Simulation summary

We ran r²SCAN on Rb2MgNp3O12 (R-3m, #166) and found that its net moment is 0.06 μB per atom.

When Y5Zr (Amm2) is calculated with r²SCAN, the states at the Fermi level per eV per atom of its element (Y 4d) is 0.95 and the states at the Fermi level per eV per atom of its element (Zr 4d) is 1.44.

We ran r²SCAN on NbV4W (F-43m) and found that its states at the Fermi level per eV per atom of its element (Nb 4d) is 0.059, its states at the Fermi level per eV per atom of its element (V 3d) is 0.29 and its states at the Fermi level per eV per atom of its element (W 5d) is 0.047.

We ran r²SCAN on Y5Ir2In (I4/mcm, #140) and found that its electrons per atom (filled shells, Y 4d) is 1.9, its band centre from the Fermi level (filled shells, Y 4d) is -2.14 eV, its electrons per atom (filled shells, Ir 5d) is 8.1, its band centre from the Fermi level (filled shells, Ir 5d) is -2.72 eV, its electrons per atom (filled shells, In 5s) is 1.2 and its band centre from the Fermi level (filled shells, In 5s) is -5.76 eV.

When RbCuZrSe3 (P21/m, #11) is calculated with r2SCAN+rVV10, the energy above hull is 12 meV/atom, the cohesive energy is 4.49 eV/atom and the density is 5.10 g/cm³.

We ran r2SCAN+rVV10 on RaSb (P-62m, #189) and found that its mean Bader basin volume (Ra) is 37.7 Å³ and its mean Bader basin volume (Sb) is 55.2 Å³.

When MgNb3O8 (Cm) is calculated with HSE, the computed band gap is 0.71 eV.

When WMo2 (P-3m1) is calculated with r²SCAN, the states at Fermi level with spin-orbit coupling is 0.48 per eV per atom.